1. gas-phase ligand exchange Ir(acac)(CO)2 + Al(C2H5)3 → Ir(C2H5)(CO)2 + Al(C2H5)2(acac), acac: acetylacetonate: ωB97X-D3(BJ) reacting Ir-O bond length in reactant 1 2.04 angstrom, Mayer bond order of the reacting Ir-O bond in the first reactant 0.94, Hirshfeld stockholder charge of the first reactant's iridium atom 0.09 e, Al–C interatomic distance for the bond undergoing reaction in the second reactant 1.96 angstrom, Mayer bond order of the second reactant's reacting aluminum–carbon bond 1.03, Hirshfeld charge on Al in the second reactant 0.57 e
2. intermediate of the gas-phase ligand exchange Ir(acac)(cod) + AlH3 → IrH(cod) + AlH2(acac), singlet, with both the old and the new bonds; acac: acetylacetonate, cod: 1,5-cyclooctadiene: ωB97X-D3(BJ) iridium–oxygen distance for the bond that the reaction cleaves 2.41 angstrom, bond order (Mayer) of the Ir–O bond broken on going from reactants to products 0.16, aluminum–hydrogen distance for the bond that the reaction cleaves 1.79 angstrom, bond order (Mayer) of the Al–H bond broken on going from reactants to products 0.46, Ir–H separation for the bond created by the reaction 1.72 angstrom, MBO(Ir–H) for the bond formed during the reaction 0.46
3. gaseous Ir(thd)(CO)2, thd: 2,2,6,6-tetramethyl-3,5-heptanedionato: PBE0-D3(BJ) r(Ir-O) between the central atom and the ligand 2.017 angstrom, r(Ir-C) between the central atom and the ligand 1.832 angstrom, intrinsic atomic orbital charge on the central Ir 0.55 e, Bader partial charge on the Ir centre 0.85 e
4. gaseous Ir(dmae)⁻, quartet, anion of: (2-dimethylaminoethoxo)iridium: ωB97X-D3(BJ) (remark: a ground state's spin is unsure) internuclear separation R(Ir–O) 2.080 angstrom, internuclear separation R(Ir–N) 2.387 angstrom, N–Ir–O angle 79 deg
5. intermediate of the gas-phase ligand exchange Ir(acac)(CO)2 + SiH2Cl2 → IrCl(CO)2 + SiH2ClOC(CH3)(CHC(CH3)(O)), singlet, with both the old and the new bonds; acac: acetylacetonate: ωB97X-D3(BJ) iridium–oxygen distance for the bond that the reaction cleaves 2.09 angstrom, bond order (Mayer) of the Ir–O bond broken on going from reactants to products 0.36, silicon–chlorine distance for the bond that the reaction cleaves 2.18 angstrom, bond order (Mayer) of the Si–Cl bond broken on going from reactants to products 0.83, Ir–Cl separation for the bond created by the reaction 2.45 angstrom, MBO(Ir–Cl) for the bond formed during the reaction 0.42
6. gaseous Ir(O)H, name: hydridooxoiridium: ωB97X-D3(BJ) internuclear separation R(Ir–O) 1.681 angstrom, internuclear separation R(Ir–H) 1.568 angstrom, H–Ir–O angle 104 deg
7. gaseous Ir(hfac)(C2H4)2, hfac: hexafluoroacetylacetonato: PBE0-D3(BJ) r(Ir-O) between the central atom and the ligand 2.048 angstrom, r(Ir-C) between the central atom and the ligand 2.094 angstrom, intrinsic atomic orbital charge on the central Ir 0.75 e, Bader partial charge on the Ir centre 0.78 e
8. gas-phase protolysis Ir(C2H4)2Cp + CH3OH → Ir(C2H4)2(CH3O) + CpH: ωB97X-D3(BJ) length of the newly formed Ir–O bond in the first product 1.92 angstrom, Mayer bond order of the first product's new iridium–oxygen bond 0.78, first product's Hirshfeld charge on iridium 0.32 e, interatomic distance R(H-C) of the newly created bond in the second product 1.11 angstrom, Mayer bond order (MBO) of the newly formed H–C bond in the second product 0.92